Task: estimate the LAK on r²SCAN geometries result for an O atom (bonded to 3 Ga; 3.63 Å from the defect) at an O vacancy holding two H (charge +2; as one H on metal and a hydroxyl; the missing O was bonded to 3 Ga; nearest metals Ga at 1.9 Å, Ga at 2.3 Å, Ga at 2.5 Å, Ga at 2.7 Å and Ga at 2.9 Å) in amorphous Ga2O3 (remark: such values missed their lab check; a learned potential made the glass).
Answer: oxygen-17 quadrupolar coupling C_Q 5.44 MHz

Task: estimate the LAK on r²SCAN geometries result for an O atom (bonded to 2 In and 1 Ga; 2.62 Å from the defect) at interstitial H (charge -1; as H on metal; nearest metals In at 1.8 Å, In at 2.2 Å, Ga at 2.7 Å, Zn at 2.8 Å and Ga at 2.9 Å) in a-In–Ga–Zn–O with cation ratio In:Ga:Zn = 2:1:2 (remark: such values missed their lab check; a learned potential made the glass; usually not the lowest form at this charge).
Answer: oxygen-17 quadrupolar coupling C_Q 4.57 MHz

Q: What does DFT-r2SCAN give for an O atom (bonded to 3 In and 1 Ga at 1.97 to 2.27 Å) in amorphous In-Ga-O with In:Ga = 2:1 (defect-free, quenched sample 4) (remark: such values missed their lab check; a learned potential made the glass)?
A: The oxygen-17 quadrupolar coupling C_Q is 2.72 MHz and the asymmetry parameter of the nuclear quadrupole interaction is 0.87.

Q: What does HSE06 on r²SCAN geometries give for an O atom (bonded to 1 In and 3 Ga at 1.87 to 2.31 Å) in amorphous In-Ga-O with In:Ga = 1:2 (defect-free, quenched sample 3) (remark: such values missed their lab check; a learned potential made the glass)?
A: The oxygen-17 quadrupolar coupling C_Q is -3.24 MHz.

Q: What does DFT-r2SCAN give for an O atom (bonded to 2 In and 1 Ga; 2.97 Å from the defect) at interstitial H (charge -1; as H on metal; nearest metals Zn at 1.7 Å, Zn at 1.7 Å, Ga at 2.6 Å, Ga at 3.1 Å and In at 3.3 Å) in a-In–Ga–Zn–O with cation ratio In:Ga:Zn = 1:4:1 (remark: such values missed their lab check; a learned potential made the glass; usually not the lowest form at this charge; the sign means little, as η is near 1)?
A: The oxygen-17 quadrupolar coupling C_Q is -5.53 MHz and the asymmetry parameter of the nuclear quadrupole interaction is 0.93.

Task: estimate the DFT-r2SCAN result for an O atom (bonded to 3 In and 1 Zn; 3.46 Å from the defect) at an O vacancy holding one H (charge -1; as H on metal; the missing O was bonded to 2 In and 2 Zn; nearest metals Zn at 1.9 Å, In at 2.1 Å, Zn at 2.4 Å, In at 2.5 Å and Zn at 2.9 Å) in amorphous In-Zn-O with In:Zn = 1:2 (remark: such values missed their lab check; a learned potential made the glass; it may ionize in a larger cell; metals trap two of the electrons, and in HSE06 such forms are almost never as stable as charge +1; includes a lasting rearrangement of the glass; the sign means little, as η is near 1).
Answer: oxygen-17 quadrupolar coupling C_Q -2.76 MHz and asymmetry parameter of the nuclear quadrupole interaction 0.96

Task: estimate the HSE06 on r²SCAN geometries result for an O atom (bonded to 2 Ga and 2 Zn at 1.89 to 2.05 Å) in amorphous Ga-Zn-O with Ga:Zn = 2:1 (defect-free, quenched sample 8) (remark: such values missed their lab check; a learned potential made the glass).
Answer: oxygen-17 quadrupolar coupling C_Q -2.94 MHz

Task: estimate the HSE06 on r²SCAN geometries result for an O atom (bonded to 1 In and 3 Zn; 2.88 Å from the defect) at an O vacancy holding one H (charge +1; as H on metal; the missing O was bonded to 2 In and 1 Zn; nearest metals Zn at 1.9 Å, In at 2.2 Å, In at 2.5 Å, Zn at 3.2 Å and In at 3.2 Å) in amorphous In-Zn-O with In:Zn = 5:1 (remark: such values missed their lab check; a learned potential made the glass; the sign means little, as η is near 1).
Answer: oxygen-17 quadrupolar coupling C_Q -2.65 MHz

Q: What does DFT-r2SCAN give for an O atom (neighbours Ga at 1.87 Å (which has 3 O), Ga at 1.89 Å (5 O), In at 2.03 Å (5 O); 2.7 Å from the defect) at an O vacancy holding two H (charge 0; as two H on metals; the missing O was bonded to 3 Ga; nearest metals Ga at 1.9 Å, Ga at 1.9 Å, Ga at 2.1 Å, Ga at 3.1 Å and Ga at 3.6 Å) in amorphous In-Ga-O with In:Ga = 1:5 (remark: such values missed their lab check; a learned potential made the glass)?
A: The oxygen-17 quadrupolar coupling C_Q is 4.77 MHz and the asymmetry parameter of the nuclear quadrupole interaction is 0.83.

Task: estimate the HSE06 on r²SCAN geometries result for an O atom (bonded to 3 In and 1 Ga; 3.17 Å from the defect) at an O vacancy (charge 0; the missing O was bonded to 2 In and 1 Ga; nearest metals Ga at 1.6 Å, In at 1.8 Å, In at 2.5 Å, In at 3.3 Å and In at 3.5 Å) in a-In–Ga–Zn–O with cation ratio In:Ga:Zn = 4:1:1 (remark: such values missed their lab check; a learned potential made the glass; the sign means little, as η is near 1).
Answer: oxygen-17 quadrupolar coupling C_Q 2.18 MHz

Q: What does HSE06 on r²SCAN geometries give for an O atom (bonded to 2 In and 2 Zn; to 3 In and 2 Zn without the defect; 2.60 Å from the defect) at an O vacancy (charge 0; the missing O was bonded to 1 In, 1 Ga and 1 Zn; nearest metals Zn at 1.6 Å, Ga at 1.6 Å, In at 2.2 Å, Ga at 3.2 Å and Ga at 3.7 Å) in a-In–Ga–Zn–O with cation ratio In:Ga:Zn = 3:2:1 (remark: such values missed their lab check; a learned potential made the glass)?
A: The oxygen-17 quadrupolar coupling C_Q is 1.72 MHz.

Task: estimate the HSE06 on r²SCAN geometries result for an O atom (bonded to 3 Ga at 1.86 to 1.93 Å) in amorphous Ga-Zn oxide (Ga:Zn = 5:1) (defect-free, quenched sample 3) (remark: such values missed their lab check; a learned potential made the glass).
Answer: oxygen-17 quadrupolar coupling C_Q 5.88 MHz

Q: What does DFT-r2SCAN give for an O atom (bonded to 2 In and 1 Ga at 1.90 to 2.14 Å) in amorphous In-Ga oxide (In:Ga = 1:1) (defect-free, quenched sample 6) (remark: such values missed their lab check; a learned potential made the glass)?
A: The oxygen-17 quadrupolar coupling C_Q is 5.96 MHz and the asymmetry parameter of the nuclear quadrupole interaction is 0.49.

Q: What does LAK on r²SCAN geometries give for an O atom (bonded to 3 Zn; 2.82 Å from the defect) at an O vacancy holding one H (charge +1; as H on metal; the missing O was bonded to 1 Ga and 3 Zn; nearest metals Ga at 1.8 Å, Zn at 2.0 Å, Zn at 2.5 Å, Zn at 2.7 Å and Ga at 3.2 Å) in amorphous Ga-Zn-O with Ga:Zn = 1:5 (remark: such values missed their lab check; a learned potential made the glass)?
A: The oxygen-17 quadrupolar coupling C_Q is 3.41 MHz.

Q: What does HSE06 on r²SCAN geometries give for an O atom (bonded to 2 Ga and 1 Zn; 2.02 Å from the defect) at interstitial H (charge +1; as a hydroxyl; nearest metals Ga at 2.6 Å, In at 2.7 Å, In at 2.7 Å, Zn at 3.2 Å and Ga at 3.2 Å) in a-In–Ga–Zn–O with cation ratio In:Ga:Zn = 2:3:1 (remark: such values missed their lab check; a learned potential made the glass; includes a lasting rearrangement of the glass)?
A: The oxygen-17 quadrupolar coupling C_Q is 3.88 MHz.

Q: What does HSE06 on r²SCAN geometries give for an O atom (bonded to 2 Ga and 1 Zn; 3.55 Å from the defect) at interstitial H (charge -1; as a hydroxyl; nearest metals Zn at 2.2 Å, Ga at 2.5 Å, Zn at 2.5 Å, Zn at 2.7 Å and Ga at 3.0 Å) in amorphous Ga-Zn-O with Ga:Zn = 1:1 (remark: such values missed their lab check; a learned potential made the glass; metals trap two of the electrons)?
A: The oxygen-17 quadrupolar coupling C_Q is 5.62 MHz.

Task: estimate the LAK on r²SCAN geometries result for an O atom (bonded to 2 In and 2 Zn; to 2 In and 1 Zn without the defect; 2.75 Å from the defect) at an O vacancy holding two H (charge 0; as two H on metals; the missing O was bonded to 1 In, 1 Ga and 2 Zn; nearest metals In at 2.1 Å, Zn at 2.1 Å, Zn at 2.1 Å, Ga at 2.5 Å and Zn at 3.4 Å) in a-In–Ga–Zn–O with cation ratio In:Ga:Zn = 1:1:2 (remark: such values missed their lab check; a learned potential made the glass).
Answer: oxygen-17 quadrupolar coupling C_Q 3.23 MHz

Task: estimate the HSE06 on r²SCAN geometries result for an O atom (bonded to 4 Zn; 2.97 Å from the defect) at an O vacancy (charge 0; the missing O was bonded to 1 Ga and 2 Zn; nearest metals Zn at 1.6 Å, Zn at 1.6 Å, Ga at 1.6 Å, Zn at 3.3 Å and Zn at 3.4 Å) in amorphous Ga-Zn-O with Ga:Zn = 1:2 (remark: such values missed their lab check; a learned potential made the glass).
Answer: oxygen-17 quadrupolar coupling C_Q -2.34 MHz

Task: estimate the LAK on r²SCAN geometries result for an O atom (bonded to 3 In and 1 Zn; 2.62 Å from the defect) at interstitial H (charge -1; as a hydroxyl; nearest metals Zn at 2.3 Å, Zn at 2.4 Å, Zn at 2.7 Å, In at 2.7 Å and In at 3.0 Å) in amorphous In-Zn-O with In:Zn = 2:1 (remark: such values missed their lab check; a learned potential made the glass; it may ionize in a larger cell; metals trap two of the electrons, and in HSE06 such forms are almost never as stable as charge +1).
Answer: oxygen-17 quadrupolar coupling C_Q 2.25 MHz

Q: What does HSE06 on r²SCAN geometries give for an O atom (bonded to 3 In; 2.86 Å from the defect) at interstitial H (charge -1; as H on metal; nearest metals Zn at 1.9 Å, Ga at 2.0 Å, In at 2.1 Å, In at 3.1 Å and In at 3.1 Å) in a-In–Ga–Zn–O with cation ratio In:Ga:Zn = 10:1:1 (remark: such values missed their lab check; a learned potential made the glass; usually not the lowest form at this charge)?
A: The oxygen-17 quadrupolar coupling C_Q is 5.71 MHz.